ordered LiCl0.5Br0.5 (P-4m2, tetragonal), neutral missing Br atom (v_Br), 32-atom cell; MGGAC; net spin moment of the cell: 1.004 μB; largest spin moment on one atom: 0.006 μB
Na2UO3 (C2/m), (010) surface, 5.1 Å film; GGA-PBEsol; net magnetic moment: 0.30 μB/atom
HgGaTeI, Zn-on-Ga substitution (Zn_Ga) in a sheet, 1 in 9; r²SCAN (remark: doubtful); ionization energy: 5.42 eV
SnMoSe4 (Cm, monoclinic), freestanding sheet, 4 layers; HSE; density of states within about 0.2 eV of the Fermi level: 0.303 states/eV per atom
PtCu2Al (F-43m); r²SCAN; density of states within about 0.2 eV of the Fermi level: 0.304 states/eV per atom; mean Fermi velocity: 10.60 10⁵ m/s
ZrNi4In (F-43m, cubic), Cd-on-In substitution (Cd_In), 1 in 4; HSE; density of states within about 0.4 eV of the Fermi level: 0.565 states/eV per atom
(10-11)-oriented Fe7Pt6 surface (R-3m, rhombohedral), 12.2 Å film; BEEF-vdW; net magnetic moment: 1.67 μB/atom
Sc3NiZn2 (Cmmm, orthorhombic); HISS; density of states within about 0.2 eV of the Fermi level: 0.492 states/eV per atom